First-principles data

| Compound | Symmetry | Functional | Lowest q = 0 optical phonon frequency ν_opt (minus sign if imaginary) [cm-1] |
|---|---|---|---|
| uranium sesquinitride | P-3m1 | PET-OMat-S (machine-learned potential) | 102.8 |